Calculated properties

LAK gives Mo$_4$Nb in Fmmm a density of states within about 0.2 eV of the Fermi energy of 0.484 states/eV per atom.